At the DFT-LDA level, orthorhombic In<sub>3</sub>ScAl<sub>2</sub>Sb<sub>6</sub> in Pmm2, no. 25 shows an electron band mass of 0.36 m_0.

At the BEEF-vdW level, Rb2P3N3 in Fmmm shows an electron band mass of 0.69 m_0.

According to GGA-PBEsol, cubic Hf<sub>4</sub>Ir<sub>4</sub>BiSb<sub>3</sub> in P-43m, no. 215 has an electron band mass of 0.13 m_0.

At the BLYP+D3(BJ) level, rhombohedral BiAsSe<sub>3</sub> in R3m, no. 160 (remark: doubtful: the gap is so narrow that the bands may be inverted) shows an electron band mass of 0.19 m_0.

At the HISS+SOC level, GaAlB2As4 in Amm2 (remark: doubtful) shows an electron band mass of 0.36 m_0.

According to GGA-PBEsol, tetragonal Ba<sub>3</sub>GaO<sub>4</sub>F in I4/mcm, no. 140 has an electron band mass of 0.40 m_0.

At the r²SCAN level, tetragonal Cs<sub>2</sub>ScCl<sub>5</sub> in P4/mmm, no. 123 (remark: doubtful) shows an electron band mass of 2.73 m_0.

At the r²SCAN level, orthorhombic LiInSeS in I2<sub>1</sub>2<sub>1</sub>2<sub>1</sub>, no. 24 shows an electron band mass of 0.28 m_0.

At the r²SCAN level, NaZnSb in F-43m shows an electron band mass of 0.04 m_0.

At the rMS-RPBEl level, triclinic Ag<sub>2</sub>Hg<sub>2</sub>P<sub>2</sub>Se<sub>3</sub>S<sub>5</sub> in P1, no. 1 shows an electron band mass of 0.26 m_0.

According to r2SCAN+D3(BJ), trigonal HfZr<sub>3</sub>SSe<sub>7</sub> in P3m1, no. 156 has an electron band mass of 0.55 m_0.

According to DFT-LDA, cubic LiHfIrGe in F-43m, no. 216 has an electron band mass of 0.42 m_0.

At the TM level, rhombohedral BSiSbN<sub>4</sub> in R3, no. 146 shows an electron band mass of 0.63 m_0.

According to r2SCAN+D3(BJ), trigonal K<sub>4</sub>SeS<sub>3</sub> in P3m1, no. 156 has an electron band mass of 0.66 m_0.

At the GLLB-SC level, rhombohedral CaSnSe<sub>2</sub> in R-3m, no. 166 shows an electron band mass of 0.25 m_0.

At the SCAN level, monoclinic Cs<sub>2</sub>NaTaTe<sub>2</sub>Se<sub>2</sub> in C2, no. 5 shows an electron band mass of 0.84 m_0.

According to AK13, rhombohedral AuGaS<sub>2</sub> in R-3m, no. 166 has an electron band mass of 0.36 m_0.

At the r²SCAN level, monoclinic Cs<sub>2</sub>Zn<sub>2</sub>AsP in C2/m, no. 12 (remark: doubtful) shows an electron band mass of 0.37 m_0.

At the mBEEF level, tetragonal Rb<sub>5</sub>AuO<sub>2</sub>Te in P4/mmm, no. 123 shows an electron band mass of 0.98 m_0.

At the EV93 level, NaSc2NbO6 in No. 146 shows an electron band mass of 2.78 m_0.

According to GGA-PBEsol, tetragonal K<sub>2</sub>LiScI<sub>6</sub> in I4/m, no. 87 (remark: doubtful) has an electron band mass of 1.72 m_0.

At the r²SCAN level, monoclinic Cd<sub>4</sub>Al<sub>2</sub>PNO<sub>4</sub> in Cm, no. 8 shows an electron band mass of 0.18 m_0.

At the HISS+SOC level, monoclinic AgZnInS<sub>3</sub> in Cm, no. 8 shows an electron band mass of 0.20 m_0.

At the r2SCAN+D3(BJ)-ATM level, monoclinic Na<sub>2</sub>YBiO<sub>4</sub> in P2/m, no. 10 shows an electron band mass of 0.49 m_0.

According to r²SCAN, Hf2NiS4 in Cm (remark: doubtful: the gap is so narrow that the bands may be inverted) has an electron band mass of 0.71 m_0.

At the r²SCAN level, MnZnCl2 in C2/m (remark: doubtful) shows an electron band mass of 2.13 m_0.

According to BEEF-vdW, Sb2OSSe in No. 12 has an electron band mass of 0.41 m_0.

At the r²SCAN level, trigonal In<sub>5</sub>ScN<sub>6</sub> in P31m, no. 157 shows an electron band mass of 0.15 m_0.

According to HSE, tetragonal Mg<sub>2</sub>SnGeAs<sub>4</sub> in I-4, no. 82 has an electron band mass of 0.10 m_0.

At the r²SCAN level, trigonal RbMgAsCl<sub>6</sub> in P312, no. 149 shows an electron band mass of 1.75 m_0.

At the r2SCAN+D3(BJ) level, orthorhombic Na<sub>2</sub>LiTlI<sub>4</sub> in Cmmm, no. 65 shows an electron band mass of 0.40 m_0.

According to r2SCAN+D3(BJ), SrCa2SSe2 in Immm (remark: doubtful) has an electron band mass of 0.41 m_0.